First-principles data

DFT (r2SCAN) gives a neutral Cr vacancy in Mo4Cr3 [P6/mmm] (calculated in a cell of 28 atoms) a density of electronic states g(E) within roughly 0.4 eV on either side of the Fermi level of 0.937 states/eV per atom. DFT (r2SCAN) predicts that a neutral Sn vacancy in Tl2MnSnTe4 [I-42m] (32-atom supercell, referenced to the pure elements) (remark: not the ground state) has an E_f of 3.02 eV. DFT (r2SCAN) gives In substituting for Sn (site 1 of 3) in Si4GeSn3 [P3m1] (16.7% In-doped) a density of electronic states g(E) within roughly 0.4 eV on either side of the Fermi level of 0.144 states/eV per atom. r2SCAN+D3(BJ) predicts that SrCeN2(11-20) surface [R-3m] (thickness t = 10.8 Å) has an ionization potential (IP) of 2.45 eV. DFT-PBEsol gives a neutral Hf-on-Ir antisite defect (11-fold site) in HfIr6Si4 [P-6m2] (calculated in a cell of 33 atoms) a density of electronic states g(E) within roughly 0.4 eV on either side of the Fermi level of 0.368 states/eV per atom. SOGGA predicts that Ba5ZnIn2 [Pbam] (remark: doubtful: it includes the strain energy of another functional's geometry) has an E_f of -0.22 eV atom⁻¹. SevenNet-l3i5 (machine-learned potential) gives a neutral Sr vacancy in LiSr2RuO6 [Fm-3m] (40-atom supercell, referenced to the pure elements) an E_f of 7.81 eV. OFR2 gives a neutral Li interstitial in TaW2MoSe8 [P-6m2] (36-atom supercell, referenced to the pure elements) (remark: doubtful: it includes the strain energy of another functional's geometry) an E_f of -0.47 eV. DFT (LDA) predicts that Ni3CuSn3(010) surface [Cm] (thickness t = 6.1 Å) has a computed E_g of 0.00 eV. hybrid DFT (HSE06) gives Nb2MoW5 [Immm] a density of electronic states g(E) within roughly 0.4 eV on either side of the Fermi level of 0.333 states/eV per atom and a NbMo3–NbW3 mixing energy (Immm endmembers as reference) of 11.05 meV/atom. PET-OMAD-S (machine-learned potential) gives a neutral Sb vacancy in YNi4Sb2 [P42/mnm] (28-atom cell, from the pure elements) an E_f of 2.11 eV. MACE-MPA-0 (machine-learned potential) predicts that AcOBr [P4/nmm] has an E_f of -3.18 eV atom⁻¹. PET-OMat-S (machine-learned potential) predicts that As substituting for Ge in Si4C3Ge [Amm2] (substituted fraction x = 1/4) has a substitution energy E_sub of -0.21 eV. hybrid DFT (HSE06) predicts that MgYAl(10-10) surface [P-62m] (thickness t = 19.0 Å) has an E_vac − E_F of 3.31 eV. hybrid DFT (HSE06) predicts that a (10-10) film of Ti6NiAs2 (about 12 Å thick (on the ordered crystal's own axes), with Zr for the outermost Ti) has a net spin moment of 0.23 μ_B/atom. hybrid DFT (HSE06) gives InGa2Al3P6(100) surface [C2] (thickness t = 17.6 Å) an ionization potential (IP) of 6.03 eV.